Computed values

| formula | system | theory | remark | result |
|---|---|---|---|---|
| dissociation of adsorbed H2 into 2 adsorbed H on Al/Ni-terminated NiAl(110) precovered with N(CH3)2 at 4.3 per nm² | 0.94 nm² surface supercell | rev-vdW-DF2 | this method missed its lab check on clean surfaces' barriers; the barrier may be far too high, as the path may not begin at the reactant's lowest pose | intrinsic activation energy of the surface step, from the adsorbed reactant 0.30 eV; Ea,rev (from separately adsorbed products) 1.05 eV; change in apparent activation energy relative to the clean surface, both measured from the gas phase 0.06 eV |
| thermal ALD of Mo5Si3 on Si-terminated Mo5Si3(110) using MoCl5, SiHCl3 and H2 in sequence | doses: 10 Pa for 2 s then 100 Pa for 10 s then 100 Pa for 10 s, with 5 s purges | a mean-field microkinetic model on optB88-vdW//rev-vdW-DF2 (worse than guessing on published processes) | this model missed its lab check; some by-products' volatility is assumed; saturation is unsure, as dense layers rebuild the surface; no growth of Mo5Si3, with solid MoCl2 favoured; that may be false, as this functional puts deposition too far uphill | net growth per cycle (GPC) of Mo at 100 °C 0.00 atoms/nm²; net growth per cycle (GPC) of Si at 100 °C -0.011 atoms/nm² |